Simulation summary

| Formula | Space group | System | Method | Remark | ΔE<sub>sub</sub> [eV] |
|---|---|---|---|---|---|
| CaCu4Si3 | P4/mmm | Sb substituting for Si (5-fold site), 1 in 12 | r2SCAN+SOC | doubtful: it includes the strain energy of another functional's geometry | 0.01 |